First-principles data

Task: estimate the HSE06-D3(BJ)//r2SCAN+rVV10 result for butylamine adsorbed on amorphous Al2O3 with 7.2 OH/nm² (1.11 nm² surface unit cell) (remark: not checked against measurements; one patch of a glass that a learned potential made; the slab has a lower form).
Answer: molecular adsorption energy (negative if bound) -1.69 eV

Q: What does ωB97M-V/SMD//B3LYP-D4 give for the intermediate in the aqueous oxidation of the Si-Si bond of Si(OSiH3)(SiH3)(OH)-SiH3 (a cluster model of silicon with oxygen) by H2O2 (3 further explicit waters, etchant at 1 mol/L, multistep oxidation; at this point: adduct)?
A: The Si-Si Wiberg bond order (bond to the leaving group) is 0.92, the intrinsic atomic orbital charge on the central Si is 1.02 e and the intrinsic atomic orbital charge on the leaving Si is 0.32 e.

Task: estimate the r2SCAN+rVV10 result for w-AlN with a 180° domain wall on (11-20) (armchair-oriented inversion boundary) (remark: not checked against measurements; small changes of the gap are unreliable).
Answer: calculated band gap (of a single domain, on the supercell's k-mesh) 4.89 eV, calculated band gap (with the walls, on the supercell's k-mesh) 4.76 eV, valence band edge relative to a single domain's 0.11 eV and conduction band edge relative to a single domain's -0.02 eV

Q: What does r2SCAN give for holes self-trapped as a peroxide in the +2 charge state in amorphous indium zinc oxide (In:Zn atomic ratio 1:1) (charge +2, as a peroxide ion, with O bonded to Zn at 1.94 Å, In at 2.15 Å, and O bonded to Zn at 2.07 Å, Zn at 2.10 Å, In at 2.22 Å) (remark: a learned potential made the glass; the holes would rather be in the valence band)?
A: The O-O bond length is 1.482 Å, the highest harmonic wavenumber of the defect's atoms, with the host held is 855 cm-1 and the mean Bader charge of that O is -0.70 e.

Task: estimate the HSE06 ΔSCF on r2SCAN geometries result for an O atom (neighbours Ga at 1.75 Å (which has 3 O), Ga at 1.86 Å (4 O); 2.83 Å from the defect) at an O vacancy holding one H (charge +1; as H on metal; the missing O was bonded to 2 Ga and 1 Zn; nearest metals Ga at 1.9 Å, Zn at 1.9 Å, Ga at 2.4 Å, Ga at 3.7 Å and Zn at 3.9 Å) in amorphous In-Ga-Zn-O (In:Ga:Zn = 1:3:2) (remark: not checked against measurements; a learned potential made the glass; without the cell's charged background, about 0.2 eV higher per unit of positive charge).
Answer: core-level O 1s binding-energy shift (relative to its element's mean in the defect-free film) 0.28 eV

Q: What does LAK on r2SCAN geometries give for a Ga atom (neighbours O at 1.83, 1.85 and 1.93 Å; H at 1.57 Å; nearest metal Ga at 2.99 Å; 1.57 Å from the defect) at an O vacancy holding two H (charge 0; as two H on metals; the missing O was bonded to 2 Ga and 1 Zn; nearest metals Zn at 1.7 Å, Ga at 2.0 Å, Ga at 2.7 Å, Zn at 2.8 Å and Zn at 3.5 Å) in amorphous InGaZnO4 with a low mass density of 5.24 g cm⁻³ (remark: such values missed their lab check; a learned potential made the glass; includes a lasting rearrangement of the glass; the sign means little, as η is near 1)?
A: The quadrupole coupling C_Q of ⁷¹Ga is 17.1 MHz and the field-gradient asymmetry η is 0.90.

Q: What does B2GP-PLYP-D3(BJ)//ωB97X-D3(BJ) give for the dissociative attachment process e + SiH2 → H⁻ + SiH in the gas phase (remark: not checked against measurements)?
A: The thermochemical threshold energy at 0 K is 2.63 eV.

Task: estimate the harmonic transition-state theory on rev-vdW-DF2 result for H atom transfer from adsorbed CH3C(CH2)NH2 to the Al-terminated θ-CuAl2(001) surface, leaving CH2C(CH2)NH2* (remark: this method missed its lab check on barriers).
Answer: log10 of the forward rate constant in s⁻¹ (200 °C) -1.0, log10 of the forward rate constant in s⁻¹ (300 °C) 1.5, log10 of the forward rate constant in s⁻¹ (400 °C) 3.4, log10 of the backward rate constant in s⁻¹ (300 °C, per site at unit coverages) 5.0 and log10 of the reaction probability per collision from the gas (300 °C) -1.8

Q: What does harmonic transition-state theory on r2SCAN+rVV10//rev-vdW-DF2 give for the reaction Mo(C6H6)(CO)3* + O* → Mo(cyclo[CCHCHCHCHCH])(CO)3* + OH* on Mo(110) (remark: the same calculation in rev-vdW-DF2 missed its lab check on barriers)?
A: The log10 of the forward rate constant in s⁻¹ (200 °C, per site at unit coverages) is -10.7, the log10 of the forward rate constant in s⁻¹ (300 °C, per site at unit coverages) is -6.3, the log10 of the forward rate constant in s⁻¹ (400 °C, per site at unit coverages) is -3.2 and the log10 of the backward rate constant in s⁻¹ (300 °C, per site at unit coverages) is -0.5.

Q: What does harmonic transition-state theory on rev-vdW-DF2 give for the reaction Rh(Me-amd)(CO)2* + H* → Rh(CO)2* + HMe-amd* on Si-terminated MnP-type RhSi(011) (axes b < a < c) (HMe-amd: N,N'-dimethylacetamidine, Me-amd: N,N'-dimethylacetamidinate) (remark: this method missed its lab check on barriers)?
A: The log10 of the forward rate constant in s⁻¹ (200 °C, per site at unit coverages) is 7.7, the log10 of the forward rate constant in s⁻¹ (300 °C, per site at unit coverages) is 8.5, the log10 of the forward rate constant in s⁻¹ (400 °C, per site at unit coverages) is 9.2 and the log10 of the backward rate constant in s⁻¹ (300 °C, per site at unit coverages) is 3.1.

Task: estimate the r2SCAN+rVV10 result for polar orthorhombic Hf0.5Zr0.5O2 whose cation sites are 12.5% La and 6.25% Ge, with 3.12% of the O sites vacant to compensate (fully relaxed, one Hf13Zr13La4Ge2O62 special quasirandom structure (SQS), single-domain, x_1 along the long axis and x_3 along P, with P referenced to fluorite) (remark: not checked against measurements).
Answer: piezoelectric constant e33 -0.49 C/m², piezoelectric constant e31 -0.16 C/m², piezoelectric constant e32 -0.39 C/m², piezoelectric constant e15 0.35 C/m² and piezoelectric constant e24 1.10 C/m²

Q: What does r2SCAN+rVV10 give for free-standing 1T-ZrSe2 monolayer with Ta at the Zr site (remark: such values missed their lab check)?
A: The transition level above valence band (+1/0) is 0.57 eV, the transition level below conduction band (+1/0) is 0.27 eV, the transition level relative to the vacuum level (+1/0) is -5.42 eV, the transition level above valence band (0/-1) is 0.90 eV, the transition level below conduction band (0/-1) is -0.06 eV and the transition level relative to the vacuum level (0/-1) is -5.08 eV.

Q: What does r2SCAN+rVV10 give for a surface Si atom (bonded to 4 Ni and Si, and to C of the adsorbate; 0.2 Å above the adsorbate-free surface's top heavy atom) beside reacted Pt(MeCp)Me3 (split into C8H13Pt (on Si) and CH3 (on Si)) on clean (010)-oriented NiSi surface (Pnma convention, b shorter than a and c) (coverage 0.89 × 10¹⁴ cm⁻²) (remark: the thin slab distorts; the surface is metastable, as it has a lower form; other products may be lower)?
A: The shortest bond length Si-Ni is 2.29 Å, the longest bond length Si-Ni is 2.45 Å, the bond length Si-Si is 2.45 Å and the bond length Si-C (to the adsorbate) is 1.90 Å.

Q: What does ωB97M-V//PBE0-D3(BJ) give for gaseous Mn(hfac)2 (hfac: hexafluoroacetylacetonato)?
A: The energy of the quartet relative to the sextet is 100.3 kJ/mol.

Task: estimate the PBEsol ΔSCF on r2SCAN+rVV10 geometries result for an I atom (bonded to Hf) of intact adsorbed HfI4 on (2×2)-O_hcp/Ru(0001) at θ_O = 0.25 (coverage 0.99 × 10¹⁴ cm⁻²) (remark: not checked against measurements; partly dissociated, with a bond stretched by over 18%; a bond of the surface opens).
Answer: core-level I 3d5/2 binding-energy shift (relative to I bonded to Hf in gaseous HfI4, after adding the adsorbate-free surface's work function) -1.78 eV

Task: estimate the harmonic transition-state theory on rev-vdW-DF2 result for the reaction Al(EtCp)Cl* → AlCl* + (EtCp)* on Al/Ni-terminated NiAl(110) (remark: this method missed its lab check on barriers; the saddle has no imaginary mode on a rigid slab).
Answer: log10 of the forward rate constant in s⁻¹ (200 °C) 7.5, log10 of the forward rate constant in s⁻¹ (300 °C) 8.3, log10 of the forward rate constant in s⁻¹ (400 °C) 8.9 and log10 of the backward rate constant in s⁻¹ (300 °C, per site at unit coverages) 10.9